Simulation summary

Calculations on LiBeP (space group No. 216) with r2SCAN+rVV10 yield an incompressibility of 80 GPa.
Calculations on Cu6Zn3As4S12 (space group R3) with r2SCAN+rVV10 yield an incompressibility of 72 GPa.